Computed values

Calculations on the reaction MoO2(acac)2* → MoO2(acac)* + acac* on Mo(321) (acac: acetylacetonate) with harmonic transition-state theory on optB88-vdW//rev-vdW-DF2 (remark: the same calculation in rev-vdW-DF2 missed its lab check on barriers; the barrier may be far too high, as the path may not begin at the reactant's lowest pose; no saddle, as the path falls straight to the products) yield a decadic logarithm of the forward rate coefficient in s⁻¹ at 200 °C of 10.0, a decadic logarithm of the forward rate coefficient in s⁻¹ at 300 °C of 10.6, a decadic logarithm of the forward rate coefficient in s⁻¹ at 400 °C of 11.1 and a log10 of the reverse rate constant in s⁻¹ at 300 °C, per site at unit coverages of -3.4.
With harmonic transition-state theory on optB88-vdW//rev-vdW-DF2, we obtain for CH₃O* dissociating to HCHO* + H* on Al/Cu-terminated θ-CuAl₂(101) (remark: the same calculation in rev-vdW-DF2 missed its lab check on barriers) a decadic logarithm of the forward rate coefficient in s⁻¹ at 200 °C of -5.0, a decadic logarithm of the forward rate coefficient in s⁻¹ at 300 °C of -2.0, a decadic logarithm of the forward rate coefficient in s⁻¹ at 400 °C of 0.1 and a log10 of the reverse rate constant in s⁻¹ at 300 °C, per site at unit coverages of 3.9.
With harmonic transition-state theory on RPBE//rev-vdW-DF2, we obtain for the decomposition of surface-bound CFO to surface-bound CF and oxygen adatom on Pt(111) a decadic logarithm of the forward rate coefficient in s⁻¹ at 200 °C of -15.9, a decadic logarithm of the forward rate coefficient in s⁻¹ at 300 °C of -11.1, a decadic logarithm of the forward rate coefficient in s⁻¹ at 400 °C of -7.7 and a log10 of the reverse rate constant in s⁻¹ at 300 °C, per site at unit coverages of -2.4.
With harmonic transition-state theory on optB88-vdW//rev-vdW-DF2, we obtain for Al(Me-amd)(C₂H₅)₂* → Al(Me-amd)(C₂H₅)* + C₂H₅* on the Al/Ru-terminated RuAl(110) surface (Me-amd: N,N'-dimethylacetamidinate) (remark: the same calculation in rev-vdW-DF2 missed its lab check on barriers) a decadic logarithm of the forward rate coefficient in s⁻¹ at 200 °C of 8.2, a decadic logarithm of the forward rate coefficient in s⁻¹ at 300 °C of 9.0, a decadic logarithm of the forward rate coefficient in s⁻¹ at 400 °C of 9.6, a log10 of the reverse rate constant in s⁻¹ at 300 °C, per site at unit coverages of 4.4 and a log10 of the reactive uptake coefficient per gas-surface collision at T = 300 °C of 0.0.
With harmonic transition-state theory on r2SCAN+rVV10//rev-vdW-DF2, we obtain for CH₃CH₂I* → C₂H₅* + I* on acac-precovered Rh(111) (1.9 acac/nm²) (1.57 nm² cell, acac: acetylacetonate) (remark: the same calculation in rev-vdW-DF2 missed its lab check on clean surfaces' barriers; the slab's lower magnetic state isn't used) a decadic logarithm of the forward rate coefficient in s⁻¹ at 200 °C of 9.5, a decadic logarithm of the forward rate coefficient in s⁻¹ at 300 °C of 10.1, a decadic logarithm of the forward rate coefficient in s⁻¹ at 400 °C of 10.5 and a log10 of the reverse rate constant in s⁻¹ at 300 °C, per site at unit coverages of -4.2.
Calculations on the reaction SiI3* → SiI2* + I* on Ni/Si-terminated NiSi(010) (axes b < a < c) with harmonic transition-state theory on RPBE//rev-vdW-DF2 (remark: an adsorbate has partly split) yield a decadic logarithm of the forward rate coefficient in s⁻¹ at 200 °C of 10.8, a decadic logarithm of the forward rate coefficient in s⁻¹ at 300 °C of 11.0 and a decadic logarithm of the forward rate coefficient in s⁻¹ at 400 °C of 11.2.
With harmonic transition-state theory on RPBE//rev-vdW-DF2, we obtain for the C54-TiSi₂(111) surface step SiH₂Cl₂(a) → SiHCl₂(a) + H(a) (Si-terminated, 10.3 CH₃/nm² preadsorbed) (A = 1.36 nm²) (remark: the surface itself rearranges; the layer rearranges into a lower form than its reference; an adsorbed state may be short-lived; the layer has a lower arrangement that the search missed; counts from the reactant's rearranged layer; may include a further rebuilding of the surface; the barrier may be too low, as DFT didn't follow the whole path; the reactant is unbound in this method, so this means little) a decadic logarithm of the forward rate coefficient in s⁻¹ at 200 °C of -12.8, a decadic logarithm of the forward rate coefficient in s⁻¹ at 300 °C of -8.4 and a decadic logarithm of the forward rate coefficient in s⁻¹ at 400 °C of -5.3.
Calculations on the reaction Al(CH3CH(CH2)CH3)F2* → AlF2* + CH3CH(CH2)CH3* on Al-terminated NiAl(100) with harmonic transition-state theory on r2SCAN+rVV10//rev-vdW-DF2 (remark: the same calculation in rev-vdW-DF2 missed its lab check on barriers) yield a decadic logarithm of the forward rate coefficient in s⁻¹ at 200 °C of 4.9, a decadic logarithm of the forward rate coefficient in s⁻¹ at 300 °C of 6.3, a decadic logarithm of the forward rate coefficient in s⁻¹ at 400 °C of 7.2, a log10 of the reverse rate constant in s⁻¹ at 300 °C, per site at unit coverages of 6.8 and a log10 of the reactive uptake coefficient per gas-surface collision at T = 300 °C of 0.0.
With harmonic transition-state theory on RPBE//rev-vdW-DF2, we obtain for the reaction CH3CH(CH3)OH* → CH3CH(CH2)OH* + H* on Ru(0001) precovered with 1.3 cod per nm² (1.59 nm² cell, cod: 1,5-cyclooctadiene) (remark: may be too fast, as any rise to the separated fragments isn't counted; the reactant is unbound in this method, so this means little) a decadic logarithm of the forward rate coefficient in s⁻¹ at 200 °C of 1.7, a decadic logarithm of the forward rate coefficient in s⁻¹ at 300 °C of 3.5 and a decadic logarithm of the forward rate coefficient in s⁻¹ at 400 °C of 4.8.
Calculations on the dissociation of adsorbed Mo(NH₃)P(PF₃)₃ into adsorbed Mo(NH₃)(PF₃)₃ and P on Mo/N-terminated β-Mo₂N(001) with harmonic transition-state theory on optB88-vdW//rev-vdW-DF2 (remark: the same calculation in rev-vdW-DF2 missed its lab check on barriers; the barrier may be too low, as DFT didn't follow the whole path) yield a decadic logarithm of the forward rate coefficient in s⁻¹ at 200 °C of 9.5, a decadic logarithm of the forward rate coefficient in s⁻¹ at 300 °C of 9.9, a decadic logarithm of the forward rate coefficient in s⁻¹ at 400 °C of 10.2 and a log10 of the reverse rate constant in s⁻¹ at 300 °C, per site at unit coverages of 4.6.
With harmonic transition-state theory on optB88-vdW//rev-vdW-DF2, we obtain for the decomposition of surface-bound CH₃CH₂I to surface-bound CH₃CHI and hydrogen adatom on Ni(111) (remark: the same calculation in rev-vdW-DF2 missed its lab check on barriers; the path may rise further; only an estimate, as no saddle converged; a reactant or product has no intact minimum; further bonds break past the saddle) a decadic logarithm of the forward rate coefficient in s⁻¹ at 200 °C of 8.5, a decadic logarithm of the forward rate coefficient in s⁻¹ at 300 °C of 9.0, a decadic logarithm of the forward rate coefficient in s⁻¹ at 400 °C of 9.4 and a log10 of the reactive uptake coefficient per gas-surface collision at T = 300 °C of 0.0.
With harmonic transition-state theory on RPBE//rev-vdW-DF2, we obtain for the reaction HfCpCl2* → HfCpCl* + Cl* on Hf/N-terminated HfN(100) a decadic logarithm of the forward rate coefficient in s⁻¹ at 200 °C of 6.7, a decadic logarithm of the forward rate coefficient in s⁻¹ at 300 °C of 7.7, a decadic logarithm of the forward rate coefficient in s⁻¹ at 400 °C of 8.3 and a log10 of the reverse rate constant in s⁻¹ at 300 °C, per site at unit coverages of 6.3.
Calculations on the elementary step Ir(acac)3* → Ir(acac)2* + acac* on Ir(211) with 5.5 CH₃ nm⁻² preadsorbed (1.82 nm² cell, acac: acetylacetonate) with harmonic transition-state theory on rev-vdW-DF2 (remark: this method missed its lab check on clean surfaces' barriers; may be too fast, as any rise to the separated fragments isn't counted) yield a decadic logarithm of the forward rate coefficient in s⁻¹ at 200 °C of -12.2, a decadic logarithm of the forward rate coefficient in s⁻¹ at 300 °C of -7.9, a decadic logarithm of the forward rate coefficient in s⁻¹ at 400 °C of -4.8 and a log10 of the reactive sticking probability at 300 °C, assuming no blocking by the layer of -21.2.
With harmonic transition-state theory on optB88-vdW//rev-vdW-DF2, we obtain for the reaction SiBr3N(CH3)2* → N(CH3)2* + SiBr3* on Si-terminated HfSi(210) (axes b < c < a) (remark: the same calculation in rev-vdW-DF2 missed its lab check on barriers; the path may rise further; a lower path, on which other bonds change too, may exist; only an estimate, as no saddle converged) a decadic logarithm of the forward rate coefficient in s⁻¹ at 200 °C of 6.0, a decadic logarithm of the forward rate coefficient in s⁻¹ at 300 °C of 6.9, a decadic logarithm of the forward rate coefficient in s⁻¹ at 400 °C of 7.6, a log10 of the reverse rate constant in s⁻¹ at 300 °C, per site at unit coverages of -7.1 and a log10 of the reactive uptake coefficient per gas-surface collision at T = 300 °C of -0.7.
With harmonic transition-state theory on r2SCAN+rVV10//rev-vdW-DF2, we obtain for Al(N(CH₃)₂)2* + NiCl₂* → Al(N(CH₃)₂)2Cl* + NiCl* on the Al-terminated Ni₂Al₃(101̄1) surface (remark: the same calculation in rev-vdW-DF2 missed its lab check on barriers) a log10 of the forward reaction rate per site in s⁻¹ at unit coverages and 200 °C of 4.2, a log10 of the forward reaction rate per site in s⁻¹ at unit coverages and 300 °C of 5.6, a log10 of the forward reaction rate per site in s⁻¹ at unit coverages and 400 °C of 6.6 and a log10 of the reverse rate constant in s⁻¹ at 300 °C, per site at unit coverages of 1.9.
With harmonic transition-state theory on RPBE//rev-vdW-DF2, we obtain for Zr(CH₃C(CH₂)CH₃)Cl₃* → ZrCl₃* + CH₃C(CH₂)CH₃* on the Al-terminated D0_23-ZrAl₃(110) surface a decadic logarithm of the forward rate coefficient in s⁻¹ at 200 °C of 2.4, a decadic logarithm of the forward rate coefficient in s⁻¹ at 300 °C of 4.4, a decadic logarithm of the forward rate coefficient in s⁻¹ at 400 °C of 5.8 and a log10 of the reverse rate constant in s⁻¹ at 300 °C, per site at unit coverages of 5.5.
With harmonic transition-state theory on rev-vdW-DF2, we obtain for the reaction ScCl3* + SiH3* → ScCl2* + SiH3Cl* on Sc/Si-terminated ScSi(010) (axes c < a < b) (remark: this method missed its lab check on barriers; no saddle was found on the path) a log10 of the forward reaction rate per site in s⁻¹ at unit coverages and 200 °C of -12.6, a log10 of the forward reaction rate per site in s⁻¹ at unit coverages and 300 °C of -8.1, a log10 of the forward reaction rate per site in s⁻¹ at unit coverages and 400 °C of -5.0 and a log10 of the reverse rate constant in s⁻¹ at 300 °C, per site at unit coverages of 10.5.
With harmonic transition-state theory on r2SCAN+rVV10//rev-vdW-DF2, we obtain for the fragmentation of surface-bound Co(CH₂CHCH₂)(CO)₃ into surface-bound Co(CH₂CHCH₂)(CO)₂ and CO on silicon-terminated CoSi₂(111) with 16.1 predeposited silicon atoms per square nanometer (A = 1.49 nm²) (remark: the same calculation in rev-vdW-DF2 missed its lab check on clean surfaces' barriers; the barrier may be too high, as the path starts above the reactants' lowest state; only an estimate, as no saddle converged; may be too fast, as any rise to the separated fragments isn't counted) a decadic logarithm of the forward rate coefficient in s⁻¹ at 200 °C of 4.2, a decadic logarithm of the forward rate coefficient in s⁻¹ at 300 °C of 6.1, a decadic logarithm of the forward rate coefficient in s⁻¹ at 400 °C of 7.4 and a log10 of the reactive uptake coefficient per gas-surface collision at T = 300 °C of -2.0.
Calculations on CH₂N* → CH₂* + N* on the Mo/Si-terminated (110) surface of tetragonal MoSi₂ with harmonic transition-state theory on rev-vdW-DF2 (remark: this method missed its lab check on barriers) yield a decadic logarithm of the forward rate coefficient in s⁻¹ at 200 °C of -0.5, a decadic logarithm of the forward rate coefficient in s⁻¹ at 300 °C of 2.0, a decadic logarithm of the forward rate coefficient in s⁻¹ at 400 °C of 3.7 and a log10 of the reverse rate constant in s⁻¹ at 300 °C, per site at unit coverages of -2.4.
Calculations on the dissociation of adsorbed H₂ into 2 adsorbed H on Al-terminated Al₃Ta(110) precovered with I at 2.9 atoms/nm² (A = 1.4 nm²) with harmonic transition-state theory on optB88-vdW//rev-vdW-DF2 (remark: the same calculation in rev-vdW-DF2 missed its lab check on clean surfaces' barriers; the saddle is mainly another motion than the bond's breaking) yield a decadic logarithm of the forward rate coefficient in s⁻¹ at 200 °C of 2.8, a decadic logarithm of the forward rate coefficient in s⁻¹ at 300 °C of 4.1, a decadic logarithm of the forward rate coefficient in s⁻¹ at 400 °C of 5.1, a log10 of the reverse rate constant in s⁻¹ at 300 °C, per site at unit coverages of 2.0 and a log10 of the reactive sticking probability at 300 °C, assuming no blocking by the layer of -7.4.
Calculations on the reaction CoCp(CO)2* → CoCp(CO)* + CO* on Co/Si-terminated CoSi(100) precovered with 2.6 N(CH3)2 per nm² (A = 1.56 nm²) with harmonic transition-state theory on r2SCAN+rVV10//rev-vdW-DF2 (remark: the same calculation in rev-vdW-DF2 missed its lab check on clean surfaces' barriers; the energy of spin polarization is rev-vdW-DF2's; an adsorbed state may be short-lived; no saddle, as the path falls straight to the products; the slab's lower magnetic state isn't used; may be too fast, as any rise to the separated fragments isn't counted) yield a decadic logarithm of the forward rate coefficient in s⁻¹ at 200 °C of 9.8, a decadic logarithm of the forward rate coefficient in s⁻¹ at 300 °C of 10.5 and a decadic logarithm of the forward rate coefficient in s⁻¹ at 400 °C of 10.9.
With harmonic transition-state theory on r2SCAN+rVV10//rev-vdW-DF2, we obtain for the reaction Ta(CH3O)N* + H* → TaN* + CH3OH* on N-terminated ε-TaN(10-11) (remark: the same calculation in rev-vdW-DF2 missed its lab check on barriers; a much lower path may exist) a log10 of the forward reaction rate per site in s⁻¹ at unit coverages and 200 °C of -21.9, a log10 of the forward reaction rate per site in s⁻¹ at unit coverages and 300 °C of -15.9, a log10 of the forward reaction rate per site in s⁻¹ at unit coverages and 400 °C of -11.7 and a log10 of the reverse rate constant in s⁻¹ at 300 °C, per site at unit coverages of 3.2.
Calculations on the CHCHC* fragmentation step giving CHC* + CH* on a Ti₅Si₃(0001) slab with an Si/Ti mixed termination with harmonic transition-state theory on rev-vdW-DF2 (remark: this method missed its lab check on barriers; the program warned about an electronic state) yield a decadic logarithm of the forward rate coefficient in s⁻¹ at 200 °C of 0.9, a decadic logarithm of the forward rate coefficient in s⁻¹ at 300 °C of 3.0, a decadic logarithm of the forward rate coefficient in s⁻¹ at 400 °C of 4.5 and a log10 of the reverse rate constant in s⁻¹ at 300 °C, per site at unit coverages of -5.8.